Simulation summary

Eu2OCl3 (space group C2/m) by DFT (r2SCAN) -> bare plasma frequency ω_pl 0.24 eV, v_F,rms 0.16 ×10⁵ m/s, ρ·λ 162 ×10⁻¹⁶ Ω m², ħω_p,min 0.11 eV, plasma frequency along the direction where it is highest 0.37 eV, figure of merit ρλ along the optimal transport axis 77.6 ×10⁻¹⁶ Ω m²
Ba2CoIrGa6 (space group R-3m) by DFT (r2SCAN) -> C_abs/V of a small sphere in water (400–700 nm) 12 μm²/μm³, C_abs/V of a small sphere in water (700–1350 nm) 4.1 μm²/μm³
YAuZnIn (space group F-43m) by DFT (r2SCAN) -> formation energy from the elements -0.58 eV per atom
Ru2MnGa (space group P4/mmm) by DFT (r2SCAN) -> EFG V_zz (Ru) 1.83 ×10²¹ V/m², (V_xx − V_yy)/V_zz at the Ru site 0.89, magnitude of C_Q(Ru) 20.3 MHz, highest NQR transition frequency for Ru 5.48 MHz, EFG V_zz (Mn) -0.60 ×10²¹ V/m², (V_xx − V_yy)/V_zz at the Mn site 0.00
Ni8PtAs2 (space group Cm) by DFT (r2SCAN) -> mean atoms-in-molecules (AIM) basin volume for Ni 10.7 Å^3, mean atoms-in-molecules (AIM) basin volume for Pt 17.7 Å^3, mean atoms-in-molecules (AIM) basin volume for As 14.0 Å^3
Li2MnS2 (space group Ibam) by DFT (r2SCAN) -> hole mass parallel to the c-axis 1.4 mₑ, m_h* along b 3.5 mₑ, hole effective mass along [100] 22 mₑ
CaLaNi4 (space group F-43m) by DFT (r2SCAN) -> mean atoms-in-molecules (AIM) basin volume for Ca 12.1 Å^3, mean atoms-in-molecules (AIM) basin volume for La 20.1 Å^3, mean atoms-in-molecules (AIM) basin volume for Ni 15.3 Å^3
SrZnMnF6 (space group P312) by r2SCAN+U shifted to the HSE06 gap -> n_o(589 nm) 1.47, refractive index n_c at 589 nm 1.46
Fe2AlSi (space group Pm-3m) by DFT (r2SCAN) -> mean atoms-in-molecules (AIM) basin volume for Fe 13.9 Å^3, mean atoms-in-molecules (AIM) basin volume for Al 4.5 Å^3, mean atoms-in-molecules (AIM) basin volume for Si 10.7 Å^3
MoNi3Pt3 (space group P63/m) by DFT (r2SCAN) -> N(E_F) with SOC 0.73 per eV per atom
La3Y13O24 (space group P1) by DFT (r2SCAN) -> shear modulus 59.0 GPa, E 155 GPa, Poisson's coefficient ν 0.32, ρ_calc 5.22 g/cm³, modulus of hydrostatic compression 141 GPa, A^U 0.12
C12H24N3O12Sm (space group R3) by r2SCAN+rVV10 -> volume 8.5 A^3/atom
CaLaAu3 (space group Cmcm) by DFT (r2SCAN) -> reflectivity for light of wavelength 450 nm 45 %, reflectivity for light of wavelength 550 nm 49 %, reflectivity for light of wavelength 633 nm 56 %, reflectivity for light of wavelength 650 nm 57 %
CaBi4Ti4O15 (space group Cmc21) by r2SCAN + SOC -> spin splitting of the valence band 10 meV, conduction-band spin splitting 47 meV, conduction-band spin-splitting coefficient α 0.51 eV Å
K3PaSn2O6 (space group P-3m1) by r2SCAN shifted to the HSE06 gap -> long-wavelength refractive index 1.97, electronic dielectric constant 3.89, RI at 589 nm 2.05, long-wavelength birefringence 0.092, double refraction for 589 nm light 0.127, Abbe's number 17
WNiIr2 (space group I4/mmm) by DFT (r2SCAN) -> unscreened Drude ħω_p 5.40 eV, lowest unscreened intraband plasma energy over electric-field directions 5.22 eV, solar absorptance α_s (opaque) 38 %, luminous transmittance of a 10 nm thick film 15 %, width of the photon-energy range with hyperbolic dispersion 0.00 eV, average interband contribution to Im(ε) in the 800–2500 nm range 46
HfTiNbAu (space group P4mm) by DFT (r2SCAN) -> shear modulus 41.9 GPa, E 115 GPa, Poisson's coefficient ν 0.37, ρ_calc 11.7 g/cm³, modulus of hydrostatic compression 146 GPa, A^U 1.6
SrBiTaO6 (space group P-31c) by DFT (r2SCAN) -> EFG V_zz (Sr) -0.42 ×10²¹ V/m², (V_xx − V_yy)/V_zz at the Sr site 0.00, magnitude of C_Q(Sr) 3.11 MHz, highest NQR transition frequency for Sr 0.519 MHz, EFG V_zz (Bi) 7.65 ×10²¹ V/m², (V_xx − V_yy)/V_zz at the Bi site 0.00
NaPrW2O8 (space group C2/m) by DFT (r2SCAN) -> formation energy from the elements -2.71 eV per atom
BaMg3Pd (space group Pm-3m) by DFT (r2SCAN) -> unscreened Drude ħω_p 3.67 eV, lowest plasmon energy 9.38 eV, solar absorptance α_s (opaque) 50 %, luminous transmittance of a 10 nm thick film 32 %, average interband contribution to Im(ε) in the 800–2500 nm range 13
C10H14Br2ClN (space group P-1) by r2SCAN+rVV10 -> electron band mass 4.50 mₑ
Mg3ZrRh3 (space group Cmmm) by DFT (r2SCAN) -> unscreened Drude ħω_p 3.75 eV, lowest unscreened intraband plasma energy over electric-field directions 3.43 eV, lowest plasmon energy 12.71 eV, plasmonic quality factor −ε_1/ε_2 at 633 nm 0.08, solar absorptance α_s (opaque) 43 %, luminous transmittance of a 10 nm thick film 28 %
B2 CoGa (space group Pm-3m) by DFT (r2SCAN) -> unscreened Drude ħω_p 4.63 eV, solar absorptance α_s (opaque) 48 %, luminous transmittance of a 10 nm thick film 30 %, average interband contribution to Im(ε) in the 800–2500 nm range 20
Hf5Fe4Rh (space group P4/mmm) by DFT (r2SCAN) -> g(E_F) 0.38 per eV per atom
AgCuPS4 (space group I-4) by DFT (r2SCAN) -> C11 60.6 GPa, C12 34.8 GPa, C13 38.7 GPa, C33 51.7 GPa, C44 16.4 GPa, C66 16.2 GPa
Sc2Zn5In (space group Cmcm) by DFT (r2SCAN) -> average Bader charge of Sc 1.53 e, average Bader charge of Zn -0.42 e, average Bader charge of In -0.95 e
V6NiGa (space group Pm-3) by DFT (r2SCAN) -> Fermi-level DOS projected onto V 3d orbitals (per eV per V atom) 1.15, Fermi-level DOS projected onto Ni 3d orbitals (per eV per Ni atom) 0.56, Fermi-level DOS projected onto Ga 4s orbitals (per eV per Ga atom) 0.026, Fermi-level DOS projected onto Ga 4p orbitals (per eV per Ga atom) 0.19
SrCa2SnTe4 (space group P2/m) by r2SCAN+rVV10 -> average Bader charge of Sr 1.47 e, average Bader charge of Ca 1.47 e, average Bader charge of Sn 0.79 e, average Bader charge of Te -1.30 e
CsBe4(BO3)3 (space group Pnma) by DFT (r2SCAN) -> computed energy band gap 6.07 eV
La6AuZn5 (space group Immm) by DFT (r2SCAN) -> volume 26.6 A^3/atom
C19H30I2N5Rh (space group P1) by r2SCAN+rVV10 -> computed energy band gap 3.44 eV
SrLaPd4Si4 (space group P4/mmm) by DFT (r2SCAN) -> unscreened Drude ħω_p 4.84 eV, lowest unscreened intraband plasma energy over electric-field directions 4.64 eV, lowest plasmon energy 14.15 eV, plasmonic quality factor −ε_1/ε_2 at 633 nm 0.74, solar absorptance α_s (opaque) 39 %, luminous transmittance of a 10 nm thick film 51 %